Simulation summary

*CH₂CH₂I + *O → *CH₂ICH + *OH on W(110) | r²SCAN+rVV10//rev-vdW-DF2 (remark: the same calculation in rev-vdW-DF2 missed its lab check; the path's real top is probably higher; only an estimate, as no saddle converged; the top lies below the separated reactants or products) | reaction barrier referenced to the separately adsorbed reactants: 0.40 eV
reaction Ti(N(CH3)2)2Cl2* + Si* → Ti(N(CH3)2)2Cl* + SiCl* on Si/Ti-terminated Ti5Si3(0001) | optB88-vdW//rev-vdW-DF2 (remark: the same calculation in rev-vdW-DF2 missed its lab check; the program warned about an electronic state; the barrier may be far too high, as the path may not begin at the reactant's lowest pose; only an estimate, as no saddle converged) | reaction barrier referenced to the separately adsorbed reactants: 0.96 eV
the reaction MoCl5* + B* → MoCl4* + BCl* on Mo(321) precovered with 16.2 B per nm², 1.11 nm² cell | rev-vdW-DF2 (remark: this method missed its lab check on clean surfaces' barriers; it may split as it lands; the search may have missed a lower arrangement of the layer) | reaction barrier referenced to the separately adsorbed reactants: 0.64 eV
MoF₂* + H* → MoF* + HF* reaction on the tetragonal polymorph of MoSi₂, (110) surface, Mo/Si-terminated | r²SCAN+rVV10//rev-vdW-DF2 (remark: the same calculation in rev-vdW-DF2 missed its lab check; the saddle is only one stage's, and another may be higher; DFT didn't follow the whole path) | reaction barrier referenced to the separately adsorbed reactants: 1.61 eV